Calculated properties

* phenylamine adsorbed on an unpassivated ruthenium (10-10) surface, molecularly adsorbed at 1.09 per nm²: r2SCAN+rVV10 (remark: this method missed its lab check) E_ads (negative for stable adsorption) -3.29 eV
* Mo(PhEt)2 adsorbed on Mo(321) precovered with 5.4 CO per nm², 1.67 nm² cell, PhEt: ethylbenzene: RPBE//rev-vdW-DF2 (remark: the same calculation in rev-vdW-DF2 missed its lab check on clean surfaces; an adsorbate's ring lies on the surface, and has nearly left its metal) adsorption energy (negative values indicate binding) -1.11 eV, ΔΔE_ads vs. clean surface (positive = weaker binding) 1.77 eV
* Rh(hfac)(CO)2 adsorbed on Rh(111) precovered with 2.5 CH3 per nm², 1.57 nm² cell, hfac: hexafluoroacetylacetonate: RPBE//rev-vdW-DF2 (remark: the same calculation in rev-vdW-DF2 missed its lab check on clean surfaces; the search may have missed a lower arrangement of the layer) adsorption energy (negative values indicate binding) -0.44 eV, ΔΔE_ads vs. clean surface (positive = weaker binding) -0.03 eV
* O3 on hexagonal La2O3(0001) fluorinated to 15.0 F per nm², molecularly adsorbed at 0.83 per nm²: RPBE-D3//r2SCAN+rVV10 (remark: not checked against measurements; one of several forms of this termination; the surface is metastable, as it has a lower form; a bond of the surface opens) E_ads (negative for stable adsorption) 0.00 eV
* CO adsorbed on fluorinated wurtzite ZnO(0001), with 5.6 bridging F per nm², coverage 0.92 per nm², intact: RPBE-D3//r2SCAN+rVV10 (remark: not checked against measurements; the slab has an unscreened polarization field) E_ads (negative for stable adsorption) -0.35 eV
* Rh(CH2CHCH2)(CO)2 on the Al/Rh-terminated (110) surface of RhAl at an initial CH3CH(CH2)CH3 coverage of 2.0 nm⁻², periodic surface cell of 1.01 square nanometres: rev-vdW-DF2 (remark: this method missed its lab check on clean surfaces; the layer rearranges into a higher form than its reference, and a lower one may exist) adsorption energy (negative values indicate binding) -3.08 eV, ΔΔE_ads vs. clean surface (positive = weaker binding) -0.12 eV
* GaEt3 adsorbed on bare monoclinic HfO2(001), coverage 0.95 per nm², intact: ωB97M-V//r2SCAN+rVV10 (remark: not checked against measurements; the surface is metastable, as it has a lower form) E_ads (negative for stable adsorption) -1.95 eV
* RuCl4 adsorbed on Al-terminated RuAl(100) precovered with 4.7 C2H5 per nm², 1.07 nm² cell: optB88-vdW//rev-vdW-DF2 (remark: the same calculation in rev-vdW-DF2 missed its lab check on clean surfaces; the layer rearranges into a higher form than its reference, and a lower one may exist) adsorption energy (negative values indicate binding) -4.36 eV, ΔΔE_ads vs. clean surface (positive = weaker binding) 2.58 eV
* NH2 on the hydroxylated (001) facet of monoclinic-phase ZrO2 bearing 7.5 bridging OH nm⁻², molecularly adsorbed at 0.93 per nm²: RPBE-D3//r2SCAN+rVV10 (remark: not checked against measurements) E_ads (negative for stable adsorption) -0.83 eV
* NH2 on unpassivated Ge(111) (2×2) with adatoms and rest atoms, molecularly adsorbed at 0.60 per nm²: HSE06-D3//r2SCAN+rVV10 (remark: the same calculation in r2SCAN+rVV10 missed its lab check; the gap nearly closes, so it's sensitive to the cell and method; at best metastable, as a reacted form is lower in r2SCAN+rVV10) E_ads (negative for stable adsorption) -2.74 eV
* SiH3(NMe2) adsorbed on Pt(111), with a quarter layer of O in fcc hollows (2×2), molecularly adsorbed at 0.94 per nm²: vdW-DF2 (remark: not checked against measurements; at best metastable, as a reacted form is lower in r2SCAN+rVV10) E_ads (negative for stable adsorption) -0.73 eV
* Ir(Me-amd)(CO)2 adsorbed on Ir(111) precovered with 11.2 Al per nm², 1.61 nm² cell, Me-amd: N,N'-dimethylacetamidinate: RPBE//rev-vdW-DF2 (remark: the same calculation in rev-vdW-DF2 missed its lab check on clean surfaces; the surface itself rearranges; an adsorbed state may be short-lived; the search may have missed a lower arrangement of the layer) adsorption energy (negative values indicate binding) -2.03 eV